First-principles data

* Al₅In₂N₄As₃ (R3m): PBEsol volume per atom 15.7 Å^3/atom
* NbTiY₂Si₂ (P4̄m2): r2SCAN+D3(BJ)-ATM volume per atom 20.4 Å^3/atom
* Sn₂Ca₃O₇ (Cmmm): r2SCAN+rVV10 volume per atom 13.3 Å^3/atom
* CdFeBa₂ (R3m): r²SCAN volume per atom 42.0 Å^3/atom